| crystal | system | method | remark | binding energy (positive if bound) relative to interstitial F 4.8 Å into the amorphous SiO2 (Fermi level at the VBM of amorphous La2O3) [eV] | binding energy (positive if bound) relative to interstitial F 4.8 Å into the amorphous SiO2 (Fermi level at mid-gap of amorphous La2O3) [eV] |
|---|---|---|---|---|---|
| O vacancy with added F near the amorphous La2O3/amorphous SiO2 interface | 0.3 Å into the amorphous SiO2 from interface 1 | r²SCAN | one site in one model; not checked against measurements | 3.27 | 3.12 |